crystal, system, theory, remark, result
amorphous In-Ga-Zn oxide (In:Ga:Zn = 1:2:1), "Ga atom (neighbours O at 1.85, 1.86, 1.88 and 2.28 Å; H at 1.66 Å; nearest metal Ga at 2.87 Å; 1.66 Å from the defect) at an O vacancy holding two H (charge 0; as two H on metals; the missing O was bonded to 1 In, 2 Ga and 1 Zn; nearest metals Zn at 1.9 Å, Ga at 2.0 Å, In at 2.2 Å, Ga at 3.0 Å and Ga at 3.2 Å)", r²SCAN, such values missed their lab check; a learned potential made the glass; includes a lasting rearrangement of the glass, quadrupole coupling C_Q of ⁷¹Ga 8.7 MHz; field-gradient asymmetry η 0.56
"monoclinic ZrO₂(1̄11), hydroxylated (4.5 bridging OH per nm²)", "reaction O-H* + MoO2Cl2 → O-MoO2Cl* + HCl at a full inhibitor layer of butanal (bound by butanal + H* → C4H9O*; 3.0 per nm²), 1.33 nm² cell", HSE06-D3(BJ)//r2SCAN+rVV10, "not checked against measurements; a lower path may exist; from a constrained structure, not a true saddle; the top may be a constrained point on the way into the layer", "transition-state energy (relative to the separated reactants) -0.40 eV; shift of the transition-state energy by the inhibitor (inhibited less uninhibited surface, each at its best site) 1.93 eV"